With GGA-PBEsol, we obtain for ErIrSi3 (erbium iridium silicide) (#107) a density of 8.816 g/cm³, a mean distance to the nearest neighbour of 2.469 Å, a lattice constant a of 4.131 Å, a lattice constant c of 9.795 Å and a mean distance from the Er site to its 17 nearest neighbours of 3.194 Å.
With DFT-LDA, we obtain for hexagonal gallium(II) sulfide (uniaxially strained by +3% along [11-20]) a lowest optical phonon at the zone centre (negative if imaginary) of 24.85 cm⁻¹.
Calculations on the Sc-Hf-Cu compound ScHfCu2 (#139) with HSE06 hybrid DFT yield a calculated band gap of 0.00 eV.
Calculations on In4GaAs3Sb2 (#160) with r2SCAN meta-GGA yield a calculated band gap of 0.00 eV.
With PET-OMat-S+D3(BJ) (machine-learned potential), we obtain for Sc3In3Ga2N8 (scandium indium gallium nitride) (#10) ((010) plane strained biaxially by +1.2%) an energy relative to the unstrained cell of 3.620 meV/atom and a mean in-plane stress, positive in tension of 4.236 GPa.
Calculations on PbBi2HfO6 (lead bismuth hafnium oxide) (#146) with MACE-MPA-0 (machine-learned potential) yield a lowest optical phonon at the zone centre (negative if imaginary) of 59.41 cm⁻¹.
Calculations on the Mg-Nb-Pd compound MgNbPd6 (#123) with HSE06 hybrid DFT yield a density of states within about 0.2 eV of the Fermi level of 0.206 states/eV per atom.
Calculations on K2GeBr4 (#12) ((001) plane strained biaxially by +1%) with DFT-LDA yield a volume of 29.5 Å³ per atom.
Calculations on Pb2Cd2AsP2Sb (#5) with r2SCAN meta-GGA yield a volume of 30.0 Å³ per atom.
Calculations on TaCoGe (tantalum cobalt germanide) (#129) (uniaxially strained by +1.5% along [001]) with HISS yield a volume of 13.7 Å³ per atom.
With GGA-PBEsol, we obtain for the Ta-Mo-Zn compound Ta2MoZn (#123) a lowest optical phonon at the zone centre (negative if imaginary) of 105.6 cm⁻¹, a resistivity from phonons at 300 K (in the basal plane) of 16.02 μΩ cm, a resistivity from phonons at 300 K (along c) of 15.77 μΩ cm, an electron-phonon coupling constant λ of 0.212 and an electrons' mean free path at 300 K of 12.29 nm.
Calculations on tetragonal double perovskite WCdSr2O6 (#87) (at 6 GPa) with HSE06+BSE yield a binding energy of the lowest direct exciton of 0.886 eV, an energy of the lowest bright exciton of 4.058 eV and a refractive index at 589 nm with excitons of 2.222.
Calculations on B2PN (R3m) with r2SCAN meta-GGA yield a density of 3.143 g/cm³, a mean distance to the nearest neighbour of 1.691 Å, a lattice constant a of 2.908 Å, a lattice constant c of 14.42 Å and a mean distance from the N site to its 4 nearest neighbours of 1.709 Å.
Calculations on HfZrCoNi (Amm2) (-2% biaxial strain in the (001) plane) with r2SCAN meta-GGA yield a longest distance from Zr to its first shell of neighbours of 2.780 Å and a strain normal to the (001) plane of 2.436 %.
With DFT-LDA, we obtain for calcium titanate (CaTiO3) (#148) a mean electronic relative permittivity of 4.789, a long-wavelength refractive index (mean over directions) of 2.188 and a birefringence (extraordinary less ordinary index) of -0.252. In the lab, CaTiO3 (Pnma) shows an electronic permittivity of 6 (300 K). In the lab, CaTiO3 (perovskite, Pnma) shows a refractive index of 2.34 (mean index). In the lab, CaTiO3 (perovskite, orthorhombic, Pnma) shows a size of the birefringence of 0.002 (single crystal, at 589 nm).
With HSE06 hybrid DFT, we obtain for ordered Ge0.625Si0.375 (#160) (uniaxially strained by +1.2% along [11-20]) a lattice constant a of 3.952 Å, a lattice constant c of 38.62 Å, a density of 4.236 g/cm³, a mean distance to the nearest neighbour of 2.406 Å, a shortest distance from Si to its first shell of neighbours of 2.400 Å and a longest distance from Si to its first shell of neighbours of 2.425 Å.
With WC, we obtain for HgCs2GeSe4 (#121) a volume of 31.7 Å³ per atom.
With GGA-PBEsol, we obtain for the Y-Zr-Pt compound YZr2Pt3 (#123) a volume of 19.2 Å³ per atom.
Calculations on Na3Li3TePo2 (Imm2) (+2.25% uniaxial strain along [001], other dimensions held) with HSE06 hybrid DFT yield a calculated smallest direct gap of 2.435 eV.
Calculations on the Mn-Fe-In compound Mn2FeIn (#216) with AM05 (remark: not the ground state) yield a volume of 13.5 Å³ per atom.
Calculations on the In-Au-Bi compound In3AuBi4 (#121) (lattice parameters set to In3AuSb4 values) with PET-OMAD-S (machine-learned potential) (remark: without LO-TO splitting) yield a highest zone-center phonon of 165 cm⁻¹.
Calculations on TlPbBr3 (R3c) with SevenNet-l3i5 (machine-learned potential) yield an elastic constant C44 of 7.31 GPa, a Poisson's ratio (Hill average) of 0.377, a longitudinal speed of sound in a polycrystal of 2.130 km/s, a transverse speed of sound in a polycrystal of 0.945 km/s and an elastic Debye temperature of 92.57 K.
Calculations on the Ti-Pt compound Ti2Pt (#139) with DFT-LDA yield a density of states within about 0.2 eV of the Fermi level of 0.631 states/eV per atom, a mean Fermi velocity of 4.485 10⁵ m/s, a Drude plasma energy (mean over directions) of 5.068 eV, a Drude plasma energy (in the basal plane) of 5.411 eV, a Drude plasma energy (along c) of 4.301 eV and a resistivity times mean free path, ρλ (mean over directions) of 10.46 10⁻¹⁶ Ω m².
With r2SCAN meta-GGA, we obtain for MgLaY (Cmcm) a volume of 31.3 Å³ per atom.